DFT-r2SCAN predicts that CoIrPtTa (space group Pmmm) has a magnitude of the Co spin magnetic moment with spin-orbit coupling of 1.57 μB.
DFT-r2SCAN gives Ba<sub>2</sub>MgO<sub>6</sub>Ta (space group Fm-3m) a magnitude of the O spin magnetic moment with spin-orbit coupling of 0.17 μB and a total m<sub>s</sub> (with SOC) of 1.00 μB per formula unit.
DFT-r2SCAN gives Au<sub>4</sub>Mg<sub>5</sub>Zr (space group P4/mmm) a magnitude of the Zr spin magnetic moment with spin-orbit coupling of 0.51 μB.
r2SCAN+rVV10 gives AmCeSe<sub>3</sub> (space group Cmcm) a magnitude of the Ce spin magnetic moment with spin-orbit coupling of 0.66 μB, a magnitude of the Am spin magnetic moment with spin-orbit coupling of 5.98 μB and a total m<sub>s</sub> (with SOC) of 6.83 μB per formula unit.